monoclinic VW4Ge3Si7 (No. 8), -1.2% biaxial strain in the (100) plane
functional: DFT (PBEsol)
theoretical Eg: 0.00 eV

CoAgNi (P3m1), -2.25% uniaxial strain along [0001], other dimensions held
functional: DFT (PBEsol)
remark: doubtful
net magnetization: 0.00 μ_B/atom

monoclinic Mn2Fe3 (No. 12)
functional: LDA (VWN)
net magnetization: 1.58 μ_B/atom

cubic La2ScInO6 (No. 225)
functional: AM05
theoretical direct band gap: 2.892 eV